First-principles data

- Ir2 Ru1 Si2 [P-3m1, #164], Pd atom occupying an Ir lattice site (PdIr), on 1 of 12 sublattice sites: r²SCAN a 3.970 angstrom, length of lattice vector c 5.135 angstrom, avg. dopant–NN distance (11 neighbors) 2.696 angstrom, ΔV_atom/V_atom 0.198 %
- Ta2Fe3Ga [P63/mmc], Hg substituting for Ga, 1 in 6: r²SCAN a 4.850 angstrom, length of lattice vector c 8.093 angstrom, avg. dopant–NN distance (6 neighbors) 2.559 angstrom, ΔV_atom/V_atom 1.333 %